Simulation summary

compound; system; method; remark; indium-115 quadrupolar coupling C_Q [MHz]; electric field gradient asymmetry parameter
amorphous In-Zn oxide (In:Zn = 1:2); In atom (bonded to 5 O at 2.05 to 2.39 Å), defect-free, quenched sample 6; DFT-r2SCAN; "such values missed their lab check, which had only other elements; a learned potential made the glass"; 254; 0.56
amorphous In-Ga-Zn-O (In:Ga:Zn = 3:2:1); "In atom (with a share of the trapped electrons; neighbours O at 2.11, 2.18 and 2.21 Å; nearest metal In at 2.88 Å; 1.95 Å from the defect) at an O vacancy holding one H (charge -1; as H on metal; the missing O was bonded to 3 In; nearest metals In at 1.9 Å, In at 2.0 Å, In at 2.4 Å, In at 3.0 Å and Ga at 3.5 Å)"; DFT-r2SCAN; "such values missed their lab check, which had only other elements; a learned potential made the glass; metals trap two of the electrons, and in HSE06 such forms are almost never as stable as charge +1"; 323; 0.39